otherwise H-covered Si(001)-2×1 with rebonded SB steps, reaction SiF4(g) → SiF3* + F* (dissociative adsorption) at two neighbouring rebonded atoms at a step's foot (bare Si and bare Si), 4.73 nm² cell; RPBE//r2SCAN+rVV10 (remark: r2SCAN+rVV10 missed its lab check on barriers); activation barrier (from the adsorbed state): 0.12 eV; transition-state energy (relative to the separated reactants): 0.46 eV; reverse barrier: 2.24 eV; overall barrier (largest rise from any state to a later one): 0.46 eV
α-cristobalite SiO$_{2}$(101) surface with a coverage of 4.9 F/nm², etch step (*O)3SiF + HCl(g) → (*O)2SiClF + *OH (HCl breaking the Si-O back bond), lateral cell size: 1.63 nm²; RPBE//r2SCAN+rVV10 (remark: r2SCAN+rVV10 missed its lab check on barriers); activation barrier (from the adsorbed state): 1.51 eV; transition-state energy (relative to the separated reactants): 1.62 eV; reverse barrier: 0.28 eV; overall barrier (largest rise from any state to a later one): 1.62 eV